Simulation summary

wurtzite lanthanum mononitride was studied in GGA-PBEsol, where its elastic constant C33 equals 84.58 GPa, its elastic constant C44 equals 36.78 GPa, its isotropic Poisson ratio (VRH) equals 0.399, its v_L (polycrystal) equals 4.451 km s⁻¹, its speed of sound (shear waves, polycrystal) equals 1.825 km s⁻¹ and its Debye temperature from elastic constants equals 221.8 K. As measured, LaN (B1, Fm-3m) has a Debye temperature of 300 K (calorimetric, computed per mole of metal atoms, not per mole of all atoms, low-temperature specific heat).
Within PW91, Sc2PCl3 in P4/mmm is found to have an elastic constant C33 of 190.6 GPa and an elastic constant C44 of 17.59 GPa.